Calculated properties

According to LAK on r2SCAN geometries, an O atom (bonded to 2 Ga and 1 Zn; 3.72 Å from the defect) at an O vacancy (charge +2; the missing O was bonded to 1 In, 1 Ga and 1 Zn; nearest metals Ga at 2.0 Å, Zn at 2.1 Å, In at 2.3 Å, Ga at 2.6 Å and Ga at 3.3 Å) in InGaZnO₄ in a low-density amorphous state at 5.53 g/cm³ (remark: such values missed their lab check; a learned potential made the glass; includes a lasting rearrangement of the glass) has a ¹⁷O quadrupole coupling constant (C_Q) of 4.83 MHz.